monoclinic C5Nb6, dilute Ga impurity by r2SCAN (remark: it replaces C) => heat of solution at saturation 2.79 eV, change of volume 10.6 Å³ per solute atom
Bi6O20P4Sr (P-1), substitutional Cl impurity at the O site (Cl(O)), 2i site at (0.32, 0.91, 0.9) by r²SCAN with HSE06 band edges => transition level above valence band (+1/0) 3.79 eV, transition level below conduction band (+1/0) 1.14 eV
Mn2CoAl2B2 (Cmmm), (001) surface, ending in half a plane of Mn2Co over Al2B2 by r2SCAN => moment within spheres of topmost atoms (Mn) 3.42 μB, moment within spheres of topmost atoms (Co) 1.73 μB
ordered Hf0.5Zr0.5O2 (Pc), complex formed by a substitutional Ga impurity at the Hf site and a substitutional Al impurity at the Zr site (Ga(Hf)–Al(Zr)), ordered alloy by HSE06 (remark: the host may rearrange around Al_Zr–Ga_Hf(+1); shallow levels aren't counted) => highest stable charge 1 e
Bi2GeO5 (Cmc2_1), substitutional Sb impurity at the Ge site (Sb(Ge)) by r²SCAN with HSE06 band edges => zero phonon line (electron capture at charge 0) 2.15 eV, relaxation energy (electron capture at charge 0) 1.54 eV, mean phonon energy (electron capture at charge 0) 37 meV, lower bound on the Huang Rhys factor (electron capture at charge 0) 41.5, classical barrier to nonradiative capture (electron capture at charge 0) 0.06 eV
ordered BiOI0.75Cl0.25 (Amm2) by HSE06 => theoretical layer band gap 2.35 eV
InLaPd2 (P6_3/mmc), (0001) facet, terminated by a half layer of La, with Pd beneath by r2SCAN => surface energy 1.18 J/m²
scheelite-type MoO4Sr, substitutional N impurity at the O site (N(O)) by r²SCAN with HSE06 band edges (remark: further charges may be stable) => unpaired electrons (charge +3) 0.00, unpaired electrons (charge +2) 1, unpaired electrons (charge +1) 0.00, unpaired electrons (charge 0) 1, unpaired electrons (charge -1) 0.00
Be5Co (F-43m), (110) facet, terminated by a half layer of Be, with CoBe3 beneath by r2SCAN => surface energy 2.49 J/m²
BaCuSeTe2Y (Cmcm), substitutional Nd impurity at the Y site (Nd(Y)), at the chemical potential limit most favorable to the defect by r²SCAN+rVV10 with HSE06 band edges => formation energy with Fermi level at valence band top (charge 0) 0.10 eV
diamond cubic Si (Fd-3m), In on Si's site next to interstitial C by HSE06 (remark: shallow levels aren't counted) => highest stable charge 0 e, lowest stable charge -1 e
B3Nb2 (Cmcm), neutral B vacancy (V(B)), 4c site (0, 0.48, 0.25), under B-rich conditions by r2SCAN => unrelaxed formation energy 0.92 eV, change of net moment 0.0 μB
CoSe4V2 (C2/m), (20-1) facet, Se-terminated, with VSe beneath, from the bulk band edges by r2SCAN => electron affinity 5.03 eV
Au2Ga4Sc3 (C2/m), (010) facet, Au2Ga4Sc3-terminated, with Au2Ga4Sc3 beneath by r2SCAN => surface energy 1.44 J/m²
AsCdGaS (R3m), antisite As on the S sublattice (As(S)), at the chemical potential limit most favorable to the defect by r²SCAN with HSE06 band edges (remark: further charges may be stable) => formation energy with Fermi level in mid gap 0.64 eV
Cr2Te4Ti (C2/m), (100) facet, terminated by a half layer of Ti, with Te beneath by r²SCAN+rVV10 => moment within spheres of topmost atoms (Ti) 1.45 μB, moment within spheres of topmost atoms (Cr) 3.33 μB
Sr2MgWO6 (I4/m), F on O's site, site 8h at 0.22 0.29 0 by r²SCAN with HSE06 band edges (remark: further charges may be stable) => transition level above valence band (+1/0) 3.67 eV, transition level below conduction band (+1/0) 0.78 eV
EuGa2I6 (R3) by r²SCAN+rVV10 => exfoliation energy 11.1 meV/Å², exfoliation energy 59 meV/atom, layer ionisation energy 4.52 eV
corundum Al2O3, migration of the K interstitial, charge state +1 by r2SCAN (remark: this method missed its lab check) => migration barrier (within the (0 0 1) plane) 2.80 eV
GaN, complex formed by a Be interstitial defect and a substitutional Al impurity at the Ga site (Be(i)–Al(Ga)) by HSE06 => binding energy (positive if they attract) (Fermi level at the valence band's top) 0.01 eV, binding energy (positive if they attract) (Fermi level at mid-gap) 0.01 eV, binding energy (positive if they attract) (Fermi level at the conduction band's bottom) 0.01 eV, binding energy (positive if they attract) (between neutral defects) 0.01 eV
H2Se2TeTh2 (R-3m) by r²SCAN+rVV10 => layer ionisation energy 7.03 eV, layer electron affinity 4.37 eV, layer thickness between outermost nuclei 7.94 Å, layer strain when freed 0.0 %, layer spacing in the crystal 11.06 Å, shortest contact between layers 3.92 Å
ordered LiTa0.125Nb0.875O3 (R3), Ta vacancy (V(Ta)) by HSE06 (remark: further charges may be stable) => transition level above valence band (+3/0) 1.50 eV, transition level below conduction band (+3/0) 3.63 eV, transition level above valence band (0/-5) 2.47 eV, transition level below conduction band (0/-5) 2.66 eV
ordered CdTe0.875Se0.125 (F-43m), H interstitial defect (H(i)) by HSE06 (remark: further charges may be stable) => transition level above valence band (+1/-1) 1.30 eV, transition level below conduction band (+1/-1) 0.10 eV
AlN, In migration by the vacancy mechanism, wurtzite, on Al's site, paired with a vacancy of Al, charge -3 by RPA+ on HSE06's orbitals (remark: this method missed its lab check) => migration barrier (within the (0 0 1) plane) 2.36 eV
Fe2MnGa (P4/mmm), (111) surface, ending in Fe2MnGa over Fe2MnGa by r2SCAN => tensile surface stress averaged over directions 1.1 N/m
PtSi (P4/nmm), (100) facet, terminated by a half layer of PtSi, with PtSi beneath by r2SCAN => outer atoms move out from slab middle (Pt) -0.30 Å, outer atoms move out from slab middle (Si) -0.23 Å
ordered Mg0.25Cd0.75Te (I-42m), substitutional Gd impurity at the Cd site (Gd(Cd)), Wyckoff position 4d (0, 0.5, 0.25) by HSE06 (remark: 4f levels left out) => transition level above valence band (+1/0) 1.99 eV, transition level below conduction band (+1/0) 0.02 eV
Nb3S4 (P63/m), (11-20) surface, ending in S over Nb and NbS by r2SCAN => work function 3.72 eV
perovskite CaO3Pb, (010) facet, O-terminated, with Pb beneath, from the bulk band edges by HSE06 => ionization potential 6.70 eV
Pd3Rb2Se4 (Fddd), substitutional N impurity at the Se site (N(Se)) by r²SCAN+rVV10 with HSE06 band edges => unpaired electrons (charge +1) 0.00, unpaired electrons (charge 0) 1, unpaired electrons (charge -1) 0.00
beta-Cl4Re, (001) facet, Cl-terminated, with Cl and Cl beneath by r²SCAN+rVV10 => moment within spheres of topmost atoms (Re) 1.27 μB
CuSbSr (P6_3/mmc), Sb self-interstitial (Sb(i)) by r²SCAN+rVV10 with HSE06 band edges (remark: further charges may be stable) => transition level above valence band (0/-1) 0.01 eV, transition level below conduction band (0/-1) 0.40 eV